| Formula | Symmetry | System | Method | Result |
|---|---|---|---|---|
| AsCsCu3KPRb | R3m | m/n superlattice, m = 2, n = 2 | HSE | mass per unit volume 4.099 g/cm3; mean nearest-neighbour (NN) spacing 2.760 angstrom; lattice constant a 6.169 angstrom; lattice parameter c 40.85 angstrom; Rb–neighbour distance averaged over the 14 closest atoms 3.641 angstrom; Cs–neighbour distance averaged over the 14 closest atoms 3.686 angstrom |
| Ni2Pd | P-3m1 | - | DFT-LDA | DOS near EF (about ±0.4 eV) 1.543 states/eV per atom; spin polarisation of the electronic states near the Fermi level -61.50 %; maximum local spin moment 0.718 μB |
| PbRh5 | Cmmm | - | r²SCAN | E_f 0.06 eV per atom |
| AsBa2BiCu2 | P-3m1 | m/n superlattice, m = 2, n = 2 | HSE | theoretical bandgap energy 0.00 eV |